## ScHTe [P-6m2]
HSE06 results
calculated band-gap energy: 1.2 eV

## SrPdAu₁₁ [C2/m]
r2SCAN results
calculated band-gap energy: 0.0 eV